DFT results

Within r²SCAN, Bi2Mg2Ca (space group P-3m1) (remark: without LO-TO splitting) is found to have a highest-frequency Γ mode without LO–TO splitting of 240 cm^-1.